Computed values

r2SCAN+rVV10 predicts that Mo6AsTe6Br (R-3) has a mass density of 7.11 g cm⁻³, a signed distance to the hull of all other phases (positive above) of 89 meV/atom, a cohesive energy E_c of 4.23 eV/atom and a DOS at the Fermi level of 0.72 per eV per atom.
r2SCANh gives MoSb₂O₈ (P2₁) a net magnetization of 0.0 μB per atom.
r2SCAN+rVV10 gives the (111) surface of Ba6RuTe2 (Fm-3m) an E_vac − E_F of 2.3 eV.
r²SCAN gives the (101) face of Zr₂Au₃Al₄ (Cmce) a surface energy per unit area of 1.5 J/m^2.